[r²SCAN+rVV10] Al-doped, O-deficient tetragonal HfO2 (P42/nmc) with Al on 6.25% of cation sites and compensating vacancies on 1.56% of O sites, Hf30Al2O63 SQS supercell, one configuration, matched to the polar phase's (111) plane at -3% biaxial strain, own lowest-energy orientation (remark: not checked against measurements; the tetragonal cell is distorted, and is tetragonal only on average): mean high-frequency relative permittivity = 4.55
[LDA] monoclinic (P21/c) HfO2 with Nb on 3.12% of the cation sites and N on 1.56% of the anion sites, stress-free, one quasi-random Hf31NbO63N cell (remark: not checked against measurements): mean high-frequency relative permittivity = 5.10
[GGA-PBEsol] tetragonal Hf0.5Zr0.5O2 in P42/nmc with La at 12.5% and Si at 6.25% of the cation sites and O vacancies at 3.12% of the O sites for charge neutrality, cell and ions relaxed to zero stress, single Hf13Zr13La4Si2O62 SQS cell (remark: not checked against measurements; the tetragonal cell is distorted, and is tetragonal only on average): mean high-frequency relative permittivity = 5.08
[r²SCAN+rVV10] Ba-doped, O-deficient tetragonal Hf0.5Zr0.5O2 (P42/nmc) with Ba on 3.12% of cation sites and compensating vacancies on 1.56% of O sites, Zr16Hf15BaO63 SQS supercell, one configuration, matched to the polar phase's (001) plane at -2% biaxial strain, own lowest-energy orientation (remark: not checked against measurements; the tetragonal cell is distorted, and is tetragonal only on average): mean high-frequency relative permittivity = 4.91